r2SCAN run on Ag₃CuNi₂Sn₂ (Amm2, #38), neutral vacant silver site (next to 4 Ag, 4 Ni and 4 Sn), pure-element reservoirs, 32-atom supercell (remark: doubtful: it includes the strain energy of another functional's geometry) finished: ΔEf = 0.04 eV
rev-vdW-DF2 run on SnSTe (P3m1, #156), two-dimensional (2D) nanosheet, 1L nanosheet (remark: doubtful) finished: work function φ = 5.71 eV